DFT results

Fe_C in zincblende SiC (q = +3, 3 unpaired spins, Fe relaxed into an interstitial-vacancy-like geometry) was studied in DFT-PBEsol (remark: from a small supercell, whose images affect the defect strongly), where its d(Fe–Si) for the 7th closest Si atom among the neighbours of Fe and of its initial site equals 3.69 Å and its stretching constant k(Fe–Si) for the 7th nearest Si among atoms neighboring Fe or its starting site equals -0.9 eV/Å².